First-principles data

GGA-PBE gives Ti4O5 (I4/m) (external pressure of 12 GPa) a DOS near E_F (about ±0.2 eV) of 0.418 states/eV per atom.